DFT results

[r2SCAN] tetragonal AlHf4Ge (I422): imaginary part of the interband dielectric function at 3 eV = 16, imaginary part of the interband dielectric function at 5 eV = 7.5
[r2SCAN] MoRh2Ir (Ama2): imaginary part of the interband dielectric function at 0.5 eV = 78, imaginary part of the interband dielectric function at 0.75 eV = 63, imaginary part of the interband dielectric function at 1 eV = 48, imaginary part of the interband dielectric function at 1.25 eV = 42, imaginary part of the interband dielectric function at 1.5 eV = 49, imaginary part of the interband dielectric function at 2 eV = 52
[r2SCAN] Au2SiBi (R-3m): imaginary part of the interband dielectric function at 3 eV = 11, imaginary part of the interband dielectric function at 5 eV = 3.5
[r2SCAN] hexagonal Zn2Ir3Mg3B (P-62m): imaginary part of the interband dielectric function at 0.5 eV = 36, imaginary part of the interband dielectric function at 0.75 eV = 25, imaginary part of the interband dielectric function at 1 eV = 28, imaginary part of the interband dielectric function at 1.25 eV = 17, imaginary part of the interband dielectric function at 1.5 eV = 13, imaginary part of the interband dielectric function at 2 eV = 17
[r2SCAN] Ca2Pt4AlGe3 (P-4m2): imaginary part of the interband dielectric function at 0.5 eV = 85, imaginary part of the interband dielectric function at 0.75 eV = 61, imaginary part of the interband dielectric function at 1 eV = 34, imaginary part of the interband dielectric function at 1.25 eV = 23, imaginary part of the interband dielectric function at 1.5 eV = 18, imaginary part of the interband dielectric function at 2 eV = 12
[r2SCAN] NiZnGa (Pmmm): imaginary part of the interband dielectric function at 3 eV = 13, imaginary part of the interband dielectric function at 5 eV = 8.2
[r²SCAN+rVV10] CuPdTe4 (P2/m): imaginary part of the interband dielectric function at 0.5 eV = 44, imaginary part of the interband dielectric function at 0.75 eV = 46, imaginary part of the interband dielectric function at 1 eV = 40, imaginary part of the interband dielectric function at 1.25 eV = 27, imaginary part of the interband dielectric function at 1.5 eV = 19, imaginary part of the interband dielectric function at 2 eV = 16
[r2SCAN] orthorhombic Sc4SiS2 (Cmcm): imaginary part of the interband dielectric function at 0.5 eV = 51, imaginary part of the interband dielectric function at 0.75 eV = 36, imaginary part of the interband dielectric function at 1 eV = 23, imaginary part of the interband dielectric function at 1.25 eV = 15, imaginary part of the interband dielectric function at 1.5 eV = 12, imaginary part of the interband dielectric function at 2 eV = 11
[r2SCAN] monoclinic Rh2Mg3La2 (C2/m): imaginary part of the interband dielectric function at 3 eV = 13, imaginary part of the interband dielectric function at 5 eV = 5.7
[r2SCAN] orthorhombic GaAg2Mg6 (Immm): imaginary part of the interband dielectric function at 0.5 eV = 145, imaginary part of the interband dielectric function at 0.75 eV = 97, imaginary part of the interband dielectric function at 1 eV = 73, imaginary part of the interband dielectric function at 1.25 eV = 48, imaginary part of the interband dielectric function at 1.5 eV = 35, imaginary part of the interband dielectric function at 2 eV = 16
[r2SCAN] Rh4PtB2 (Ima2): imaginary part of the interband dielectric function at 0.5 eV = 136, imaginary part of the interband dielectric function at 0.75 eV = 78, imaginary part of the interband dielectric function at 1 eV = 57, imaginary part of the interband dielectric function at 1.25 eV = 41, imaginary part of the interband dielectric function at 1.5 eV = 32, imaginary part of the interband dielectric function at 2 eV = 21
[r2SCAN] hexagonal Al3TiZr2 (P63/mmc): imaginary part of the interband dielectric function at 0.5 eV = 57, imaginary part of the interband dielectric function at 0.75 eV = 36, imaginary part of the interband dielectric function at 1 eV = 40, imaginary part of the interband dielectric function at 1.25 eV = 38, imaginary part of the interband dielectric function at 1.5 eV = 30, imaginary part of the interband dielectric function at 2 eV = 18
[r²SCAN+rVV10] trigonal Cu2YRbSb2 (P-3m1): imaginary part of the interband dielectric function at 3 eV = 8.6, imaginary part of the interband dielectric function at 5 eV = 7.7
[r2SCAN] rhombohedral AlGa3Ni4 (R3): imaginary part of the interband dielectric function at 3 eV = 14, imaginary part of the interband dielectric function at 5 eV = 11
[r2SCAN] orthorhombic GaPtMgCa (Cmc21): imaginary part of the interband dielectric function at 0.5 eV = 44, imaginary part of the interband dielectric function at 0.75 eV = 40, imaginary part of the interband dielectric function at 1 eV = 41, imaginary part of the interband dielectric function at 1.25 eV = 25, imaginary part of the interband dielectric function at 1.5 eV = 21, imaginary part of the interband dielectric function at 2 eV = 10
[r²SCAN+rVV10] tetragonal PtScBa (P4/nmm): imaginary part of the interband dielectric function at 0.5 eV = 36, imaginary part of the interband dielectric function at 0.75 eV = 21, imaginary part of the interband dielectric function at 1 eV = 22, imaginary part of the interband dielectric function at 1.25 eV = 27, imaginary part of the interband dielectric function at 1.5 eV = 25, imaginary part of the interband dielectric function at 2 eV = 12
[r2SCAN] tetragonal Au4Ag3Ge (I4/mmm): imaginary part of the interband dielectric function at 0.5 eV = 89, imaginary part of the interband dielectric function at 0.75 eV = 39, imaginary part of the interband dielectric function at 1 eV = 37, imaginary part of the interband dielectric function at 1.25 eV = 37, imaginary part of the interband dielectric function at 1.5 eV = 22, imaginary part of the interband dielectric function at 2 eV = 15
[r2SCAN] tetragonal Ga4Co2Fe (I4/mmm): imaginary part of the interband dielectric function at 3 eV = 11, imaginary part of the interband dielectric function at 5 eV = 13
[r2SCAN] SrZr5N7 (Cmcm): imaginary part of the interband dielectric function at 3 eV = 4.2, imaginary part of the interband dielectric function at 5 eV = 8.5
[r2SCAN] hexagonal RhCrAs (P-62m): imaginary part of the interband dielectric function at 0.5 eV = 50, imaginary part of the interband dielectric function at 0.75 eV = 32, imaginary part of the interband dielectric function at 1 eV = 28, imaginary part of the interband dielectric function at 1.25 eV = 29, imaginary part of the interband dielectric function at 1.5 eV = 25, imaginary part of the interband dielectric function at 2 eV = 20
[r2SCAN] orthorhombic Sn2AuBa (Cmcm): imaginary part of the interband dielectric function at 0.5 eV = 11, imaginary part of the interband dielectric function at 0.75 eV = 22, imaginary part of the interband dielectric function at 1 eV = 26, imaginary part of the interband dielectric function at 1.25 eV = 21, imaginary part of the interband dielectric function at 1.5 eV = 17, imaginary part of the interband dielectric function at 2 eV = 18
[r2SCAN] orthorhombic AlAu5Mg2 (Pbam): imaginary part of the interband dielectric function at 3 eV = 6.2, imaginary part of the interband dielectric function at 5 eV = 3.5
[r²SCAN+rVV10] orthorhombic La4As2TeS (Imma): imaginary part of the interband dielectric function at 0.5 eV = 8.0, imaginary part of the interband dielectric function at 0.75 eV = 3.6, imaginary part of the interband dielectric function at 1 eV = 1.6, imaginary part of the interband dielectric function at 1.25 eV = 0.81, imaginary part of the interband dielectric function at 1.5 eV = 0.56, imaginary part of the interband dielectric function at 2 eV = 1.5
[r2SCAN] orthorhombic TaTi2B (Cmcm): imaginary part of the interband dielectric function at 0.5 eV = 44, imaginary part of the interband dielectric function at 0.75 eV = 40, imaginary part of the interband dielectric function at 1 eV = 40, imaginary part of the interband dielectric function at 1.25 eV = 35, imaginary part of the interband dielectric function at 1.5 eV = 29, imaginary part of the interband dielectric function at 2 eV = 27